Simulation summary

## monoclinic indium gallium zinc oxide (space group P2/m), point defect O_i, Ga and Zn ordered in rows, charge +1, spin 1/2, about Cs symmetry, nucleus: In with 6 O at 2.14 to 2.26 Å, 5.71 Å from the atom with the most spin, mean of 2 alike
r2SCAN on HSE06 geometries results
remark: the state is in doubt
quadrupole coupling eQVzz/h of ¹¹⁵In: 188 MHz
net spin on the atom (in its Voronoi cell): 0.000 electrons